LaHf₂Hg₃In₆ [C2/m] was studied in AM05, where its near-Fermi-level density of states (DOS, window half-width ≈ 0.4 eV) equals 0.435 states/eV per atom.
Within HSE06 hybrid DFT, Ti₈Si₅C [I4̄] is found to have a near-Fermi-level density of states (DOS, window half-width ≈ 0.4 eV) of 0.459 states/eV per atom.